First-principles data

According to DFT (r2SCAN), HgSc2S4 (Fd-3m) has an enthalpy of formation of -1.65 eV/atom.

According to DFT (r2SCAN), monoclinic AuIn3Sc6 (P21/m) has a ⟨q_Bader⟩(Sc) of 1.31 e, a ⟨q_Bader⟩(Au) of -2.70 e and a ⟨q_Bader⟩(In) of -1.72 e.

According to DFT (r2SCAN), Ni2Sb3Te (Pm) has an average interband dielectric loss factor ε″ over the 800–2500 nm band of 28.

At the r2SCAN+U level, α-PbO2-type manganous fluoride shows a Mn–F nearest-neighbor distance of 2.08 angstrom.

According to DFT (r2SCAN), Ti4V2Mo5 (P-1) has a V–Mo nearest-neighbor distance of 2.58 angstrom and a Ti–Mo nearest-neighbor distance of 2.59 angstrom.

According to DFT (r2SCAN), Sc3PdCu2Al3 (P-62m) has an Al-site V_zz of 0.66 ×10²¹ V/m², an electric field gradient asymmetry η at the aluminum nucleus of 0.56, a magnitude of e²qQ/h at the Al site of 2.33 MHz and a highest-frequency Al NQR line of 0.663 MHz.

At the r2SCAN shifted to the HSE06 gap level, K2Bi(CO3)(PO4) (P21/m) shows a n (E ∥ b, λ = 589 nm) of 1.66, a n (λ = 589 nm, E at 29° to a) of 1.67 and a principal refractive index at 589 nm (axis inclined 31° to c) of 1.71.

At the DFT (r2SCAN) level, cubic CaCu4Mg (F-43m) shows an elastic modulus c11 of 123 GPa, an elastic modulus c12 of 67.3 GPa and an elastic modulus c44 of 37.5 GPa.

According to DFT (r2SCAN), tetragonal Au7PdSr2 (P-4m2) has a wavelength of the dip in reflectivity of 410 nm and a reflectivity at the dip of 40 %.

At the DFT (r2SCAN) level, orthorhombic CaGdNi2Zn (Imm2) shows a per-atom electron population of the occupied Gd(5d) states of 2.6, a gadolinium 5d band centre (filled states only, Fermi level at zero) of -2.14 eV, a per-atom electron population of the occupied Gd(4f) states of 7.1, a gadolinium 4f band centre (filled states only, Fermi level at zero) of -5.34 eV, a per-atom electron population of the occupied Ni(3d) states of 9.0 and a nickel 3d band centre (filled states only, Fermi level at zero) of -1.80 eV.

At the DFT (r2SCAN) level, monoclinic ordered AuIn0.5Al0.5 (P21/m) shows a ⟨q_Bader⟩(Au) of -1.30 e, a ⟨q_Bader⟩(In) of 0.74 e and a ⟨q_Bader⟩(Al) of 1.86 e.

At the DFT (r2SCAN) level, tetragonal Rh4SrZn8 (I4/mmm) shows an ω_p of 5.04 eV, a root-mean-square Fermi velocity of 6.79 ×10⁵ m/s, a figure of merit ρ_0λ of 14.1 ×10⁻¹⁶ Ω m², a min. plasma freq. of 3.53 eV, a largest principal plasma frequency of 5.64 eV and a best-axis ρλ of 11.5 ×10⁻¹⁶ Ω m².

According to r2SCAN+U, triclinic CrH2MgO10P2V (P-1) has a m_e*[010] of 1.4 m_0.

According to DFT (r2SCAN), monoclinic PPd8Sb2 (C2/m) has a Pd–P nearest-neighbor distance of 2.31 angstrom and a Pd–Sb nearest-neighbor distance of 2.65 angstrom.

At the DFT (r2SCAN) level, the 121Sb Mössbauer spectrum of Na2SbF5 (P212121) shows a Sb isomer shift relative to InSb of -5.50 mm/s, an antimony nuclear quadrupole coupling e²Qq of 11.64 mm/s, a Sb-site V_zz of -26.5 ×10²¹ V/m² and an electric field gradient asymmetry η at the antimony nucleus of 0.22.

According to r2SCAN+rVV10, monoclinic Br4HfI2Tl2 (C2/m) has a per-atom electron population of the occupied Br(4p) states of 5.3 and a Br 4p-band center vs. VBM (occupied states) of -1.89 eV.

According to DFT (r2SCAN), Pd3Bi2 (Ibam) has an ω_p of 4.19 eV, a root-mean-square Fermi velocity of 6.12 ×10⁵ m/s, a figure of merit ρ_0λ of 19.3 ×10⁻¹⁶ Ω m², a min. plasma freq. of 3.80 eV, a largest principal plasma frequency of 4.76 eV and a best-axis ρλ of 16.4 ×10⁻¹⁶ Ω m².

According to DFT (r2SCAN), V2CrRu (Fm-3m) has an average atomic basin volume of vanadium from Bader analysis of 10.1 Å3, an average atomic basin volume of chromium from Bader analysis of 12.6 Å3 and an average atomic basin volume of ruthenium from Bader analysis of 19.6 Å3.

At the DFT (r2SCAN) level, cubic AlMnPdRu (F-43m) shows a ⟨q_Bader⟩(Mn) of 0.81 e, a ⟨q_Bader⟩(Ru) of -1.40 e, a ⟨q_Bader⟩(Pd) of -1.25 e and a ⟨q_Bader⟩(Al) of 1.84 e.

According to r2SCAN shifted to the HSE06 gap, orthorhombic MgSe2 (Pnnm) has a theoretical onset energy in excess of the band gap E_g of 0.35 eV, a direct-transition absorption onset at α = 10 × 10⁴ cm⁻¹ of 2.94 eV, a direct absorption coefficient at 589 nm of 0.00 per μm and an ideal PCE at 0.5 μm absorber thickness (direct transitions only) of 13.9 %.

At the DFT (r2SCAN) level, tetragonal CoFe2PdPt4 (P4mm) shows an average volume per atom of 14.1 Å3/atom.

At the DFT (r2SCAN) level, orthorhombic PRu2Ta (Pnma) shows a g(E_F) of 0.30 per eV per atom.

According to r2SCAN+rVV10, RbPbMgCl6 (P-31c) has a per-atom electron population of the occupied Rb(4p) states of 6.0, a Rb 4p-band center vs. VBM (occupied states) of -9.28 eV, a per-atom electron population of the occupied Pb(6s) states of 1.7, a Pb 6s-band center vs. VBM (occupied states) of -6.71 eV, a per-atom electron population of the occupied Pb(6p) states of 1.4 and a per-atom electron population of the occupied Cl(3p) states of 5.6.

According to DFT (r2SCAN), post-perovskite CaO3Rh has a T_Curie of 166 K, a T_MF of 322 K, a Weiss temperature of 322 K and a bandwidth of the spin-wave dispersion of 328 meV.